- NiWO4 (P2/c): r2SCAN+U (remark: the highest of several in any direction; with HSE06's ε∞) Γ-point LO phonon wavenumber 902 cm^-1
- Ta3N5 (Cmcm, No. 63): DFT-LDA (remark: the highest of several in any direction) Γ-point LO phonon wavenumber 949 cm^-1
- chalcopyrite AgGaS2 (I-42d, No. 122): PBE+D3 (remark: the highest of several in any direction) Γ-point LO phonon wavenumber 383 cm^-1
- wurtzite CdS (P63mc, No. 186): BLYP (remark: the highest of several in any direction) Γ-point LO phonon wavenumber 266 cm^-1 [experiment: zone-centre LO phonon 307 cm⁻¹ (wurtzite, E1, Raman spectroscopy)]
- TiN: r2SCAN+D4 (remark: the same as its TO mode, since it is a metal in this method) Γ-point LO phonon wavenumber 530 cm^-1
- ZnCr2O4 (Fd-3m, No. 227): PBEsol+U, on the crystal relaxed again in that, with a U of 2.8 eV on Cr (remark: the highest of several) Γ-point LO phonon wavenumber 686 cm^-1
- layered LiCoO2 (R-3m, No. 166): DFT (r2SCAN) (remark: the highest of several in any direction) Γ-point LO phonon wavenumber 686 cm^-1
- rock-salt LaS (Fm-3m): r2SCAN0 (remark: the same as its TO mode, since it is a metal in this method) Γ-point LO phonon wavenumber 267 cm^-1